First-principles data

- TaNb2Ru5 (space group Pbam): DFT-r2SCAN ε_1 at 633 nm 20, Im(ε) at 633 nm 33
- C8H18Cu3N12O6S2 (space group P-1): r2SCAN+rVV10 K/G 2.06, longitudinal sound velocity 3.42 km s⁻¹, sound velocity v_T (shear mode) 1.86 km s⁻¹, average sound velocity 2.07 km s⁻¹, Θ_D 279 K, minimum lattice thermal conductivity κ_min 0.81 W/(m K)
- ThNi (space group Pnma): DFT-r2SCAN mean Bader basin volume V_Bader of Th 24.3 Å³, mean Bader basin volume V_Bader of Ni 18.6 Å³
- Na2Mn2PaSe6 (space group C2/m): DFT-HSE06 calculated band gap in one spin channel 2.81 eV
- SrZnIn3 (space group Cmcm): DFT-r2SCAN size of the Zn NMR quadrupolar coupling C_Q 7.45 MHz, highest Zn NQR frequency 2.23 MHz
- Ba3Ti4Ta4O21 (space group C2/c): DFT-r2SCAN mean Bader basin volume V_Bader of Ba 23.4 Å³, mean Bader basin volume V_Bader of Ti 6.9 Å³, mean Bader basin volume V_Bader of Ta 9.0 Å³, mean Bader basin volume V_Bader of O 13.5 Å³
- Cs2(AsF6)Cl (space group R-3m): r2SCAN shifted to the HSE06 gap photon energy hν at the 1 per micron onset of direct absorption 5.14 eV, calculated absorption onset relative to the band gap 0.17 eV, photon energy hν at the 10 per micron onset of direct absorption 7.40 eV, direct-transition absorption coefficient α(589 nm) 0.00 per μm, ideal solar cell efficiency η (thickness L = 0.5 μm, direct absorption) 0.0 %
- C6H8IN3O2 (space group P-1): r2SCAN+rVV10 number of electrons in occupied 2p states per C atom 2.8, occupied C 2p band centre relative to the VBM -5.04 eV, number of electrons in occupied 1s states per H atom 0.7, occupied H 1s band centre relative to the VBM -5.32 eV, number of electrons in occupied 2p states per O atom 4.4, occupied O 2p band centre relative to the VBM -3.35 eV